Crystal, Symmetry, Case, Theory, Remark, Result
Ca₂GeS₄, "Fddd, #70", -, GGA-PBEsol, -, hole effective mass (harmonic mean over directions) 0.842 mₑ; Voigt–Reuss–Hill shear modulus 19.05 GPa; Young's modulus (Voigt–Reuss–Hill average) 50.64 GPa; ν (Hill average) 0.329; polycrystalline P-wave velocity 5.221 km s⁻¹
Mg₅STe₄, "I-4m2, #119", -, r2SCAN meta-GGA, -, hole effective mass (harmonic mean over directions) 0.535 mₑ
Sr₄Ta₃NbO₁₄, "Amm2, #38", -, GGA-PBEsol, doubtful, hole effective mass (harmonic mean over directions) 1.976 mₑ
SnGeSTe, "Pm, #6", "two-dimensional (2D) nanosheet, 2-layer slab", r²SCAN+rVV10, -, hole effective mass (harmonic mean over directions) 0.212 mₑ
CdNiF4, Cmmm, -, PBEsol+U, doubtful, hole effective mass (harmonic mean over directions) 1.491 mₑ
AuGaSe₂, "I-42m, #121", -, r²SCAN-L, -, hole effective mass (harmonic mean over directions) 0.586 mₑ
Sn₂NiF₆, "P-3, #147", "two-dimensional (2D) nanosheet, 1 monolayer", HISS, -, hole effective mass (harmonic mean over directions) 4.608 mₑ; largest on-site spin moment 1.815 μB
Ca2MnBr6, C2/m, "sheet, 2 layers", optPBE-vdW, doubtful, hole effective mass (harmonic mean over directions) 1.072 mₑ
Mg₄SnGeO₈, "F-43m, #216", -, r²SCAN+D3(BJ), -, hole effective mass (harmonic mean over directions) 0.910 mₑ
La₂AlGaO₆, "P2₁/c, #14", -, HSE06 hybrid DFT, doubtful, hole effective mass (harmonic mean over directions) 1.464 mₑ
Fr₂ThI₆, "P-3m1, #164", -, MS2, doubtful, hole effective mass (harmonic mean over directions) 1.306 mₑ
BeIn2SiN4, I-42m, -, HSE06 hybrid DFT, -, hole effective mass (harmonic mean over directions) 0.481 mₑ
Ge2SeTe, Pmc21, -, rev-vdW-DF2, -, hole effective mass (harmonic mean over directions) 0.290 mₑ
NaSr₂Pb₂B₃N₆, "Fmmm, #69", -, r2SCAN meta-GGA, -, hole effective mass (harmonic mean over directions) 0.552 mₑ; Voigt–Reuss–Hill shear modulus 41.65 GPa; Young's modulus (Voigt–Reuss–Hill average) 106.6 GPa; ν (Hill average) 0.280; polycrystalline P-wave velocity 4.923 km s⁻¹; shear sound speed (polycrystalline) 2.724 km s⁻¹
Sr₃CaGe₂S₈, "C2, #5", -, r2SCAN meta-GGA, -, "hole effective mass (harmonic mean over directions) 0.905 mₑ; energy of mixing ΔE_mix (reference states: Ca₂GeS₄ and Sr₂GeS₄, both in space group Fddd) 2.630 meV atom⁻¹"
BaPtTeO₆, "P312, #149", -, optPBE-vdW, doubtful, hole effective mass (harmonic mean over directions) 3.874 mₑ